Computed values

## HgIn4As4Se (R3m)
evGW0 from r²SCAN results
least direct gap by evGW0: 0.36 eV

## Na<sub>2</sub>NiO<sub>2</sub> (Cmc2<sub>1</sub>)
evGW0 from r²SCAN results
least direct gap by evGW0: 4.06 eV

## BaAg<sub>2</sub>F<sub>4</sub> (Pnma)
evGW0 from r²SCAN results
least direct gap by evGW0: 4.52 eV

## chalcopyrite GaAlAs2 (I-42d)
evGW0 from r²SCAN results
least direct gap by evGW0: 2.39 eV